Calculated properties

Crystal, System, Functional, Remark, "Activation energy of the defect's diffusivity (charge +1, 100 to 400 °C) [eV]", "Log10 of the diffusivity's Arrhenius prefactor in cm²/s (charge +1, 100 to 400 °C)"
interstitial H in amorphous In-Sn-Zn oxide (In:Sn:Zn = 1:1:1), 150-atom sample no. 3, r2SCAN + transition-state theory, "a learned potential made the glass; the activation energy is too high, to judge by measurements on In-Ga-Zn oxides", 0.94, -3.2